scandium indium gallium selenide (Sc2InGaSe6) (space group P-3m1, no. 164) / DFT (r2SCAN) (remark: without LO-TO splitting) / highest zone-center phonon frequency: 328 cm-1
B1 HfC, ε = +2% along [001], all other strain components zero / DFT (PBE) (remark: without LO-TO splitting) / highest zone-center phonon frequency: 427 cm-1
lead strontium hafnium oxide (PbSrHf2O6) (space group Fm-3m, no. 225) / DFT-LDA (remark: without LO-TO splitting) / highest zone-center phonon frequency: 891 cm-1
Ag2PbPAs (space group P4mm) / PET-OMAD-S (machine-learned potential) (remark: without LO-TO splitting) / highest zone-center phonon frequency: 190 cm-1
Hg2STe (space group P3m1) / PBE+D3 (remark: without LO-TO splitting) / highest zone-center phonon frequency: 236 cm-1
magnesium cadmium zinc telluride (MgCdZn3Te5) (space group R3m, no. 160) / PET-OMat-S (machine-learned potential) (remark: without LO-TO splitting) / highest zone-center phonon frequency: 268 cm-1
Cu2Ga2S3Se (space group C2, no. 5) / PET-OMAD-S+D3(BJ) (machine-learned potential) (remark: without LO-TO splitting) / highest zone-center phonon frequency: 360 cm-1
full-Heusler VFe2Al, (110)-plane biaxial strain: +2%, cell clamped out of plane / SevenNet-l3i5 (machine-learned potential) (remark: without LO-TO splitting) / highest zone-center phonon frequency: 334 cm-1